NiAl (CsCl prototype), Σ5 (310)[001] symmetric tilt GB, Cl on Al site, solute at the most compressed Al site of the GB, 1 atom per 0.78 nm² / DFT (r2SCAN) (remark: not checked against measurements) / E_seg relative to a substitutional site in bulk NiAl (negative if bound): -0.16 eV